Calculated properties

When HfSnO<sub>4</sub> (P2/c) is calculated with r²SCAN, the density ρ is 8.31 g/cm3 and the energy above the convex hull of competing phases is 30 meV/atom.